Simulation summary

Calculations on Zn6SeS2Te3 (space group P31m) with Stillinger-Weber (force field) yield an average volume per atom of 24.7 Å³ per atom.
With PET-OMat-S (machine-learned potential), we obtain for TiZrO4 (space group I-4m2) an average volume per atom of 13.1 Å³ per atom.